formula, system, functional, remark, bond length Br-Ti [Å], hydrogen-bond length from H to its acceptor (accepted from O) [Å], height above the adsorbate-free surface's top heavy atom [Å]
"hydroxylated anatase TiO2(001), with 4.7 terminal OH per nm²", "Br atom (in Br2Ti; bonded to Ti; accepting an H bond from O; one of 2 alike) of the adsorbed product of the step O-H* + O-TiBr3* → (O)2TiBr2* + HBr (earlier: TiBr4 binds at O-H and loses Br as HBr), coverage 0.78 per nm²", r2SCAN+rVV10, the real surface's full reconstruction is left out; the product may have lower forms, 2.37, 2.57, 2.5